DFT results

When a Zn atom (bonded to 4 O; 2.88 Å from the defect) at an O vacancy (charge +2; the missing O was bonded to 1 In, 1 Ga and 1 Zn; nearest metals In at 2.3 Å, Zn at 2.4 Å, Ga at 2.7 Å, Zn at 2.9 Å and Zn at 3.5 Å) in low-density amorphous structure of InGaZnO₄ at 4.75 grams per cubic centimetre is calculated with LAK on r²SCAN geometries (remark: such values missed their lab check; a learned potential made the glass; includes a lasting rearrangement of the glass; the sign means little, as η is near 1), the ⁶⁷Zn NQCC (C_Q) is -23.7 MHz.